compound; symmetry; functional; compression modulus [GPa]
CsLi2SbBr6; R-3; PET-MAD-S 1.6 (machine-learned potential); 13
ZrHfCN; I-4m2, no. 119; GGA-PBEsol; 260
MgCd2Zn3S6; P3m1, no. 156; PET-MAD-S 1.6 (machine-learned potential); 65
PbMg4SeTe4; I4/mmm; PET-MAD-S 1.6 (machine-learned potential); 46